Computed values

We ran r2SCAN on a neutral carbon interstitial in trigonal Ta3Ti3C4Si2 [#164] (48-atom cell) and found that its density of states within about 0.4 eV of the Fermi level is 0.309 states/eV per atom. When the (0001) surface of hexagonal Ni3Co3Fe [#176] (10.0 Å film) is calculated with HSE06, the largest spin moment on one atom is 3.313 μB. When scheelite-type yttrium orthovanadate [#88] is calculated with HSE06, the computed band gap is 4.53 eV. Measurements on YVO4 (I41/amd) find a band gap of 3.5 eV (host of activated phosphor). When tetragonal WZrO4 [#141] is calculated with HSE12, the density of states within about 0.4 eV of the Fermi level is 0.101 states/eV per atom. When orthorhombic In15GeN12As4 [#42] is calculated with PBEsol, the density of states within about 0.4 eV of the Fermi level is 0.093 states/eV per atom. When the (001) surface of monoclinic WTa2Ge3Si3 [#5] (6.6 Å film) is calculated with PET-MAD-S 1.6 (machine-learned potential), the surface energy is 1.91 J/m2. We ran HSE06 on a (101)-oriented film of AuFe2Zr3 (about 9 Å thick (on the ordered crystal's own axes)) and found that its work function is 3.64 eV. We ran r2SCAN on the (10-11) surface of ZrBr2 [R-3] (14.5 Å film) and found that its surface energy is -0.06 J/m2. When rhombohedral SrSnO3 (strontium stannate) [#167] is calculated with PBEsol, the energy of formation is -2.35 eV/atom. We ran r2SCAN on the (100) surface of orthorhombic NiZrSi [#44] (3.9 Å film) and found that its surface energy is 2.30 J/m2. We ran HSE06 on the (001) surface of tetragonal WTa2O6 [#136] (16.9 Å film) and found that its work function is 3.47 eV. When the neutral platinum vacancy (next to 4 Au and 8 Pt) in tetragonal AuPt6W [#123] (32-atom cell) is calculated with HSE06, the density of states within about 0.4 eV of the Fermi level is 0.499 states/eV per atom.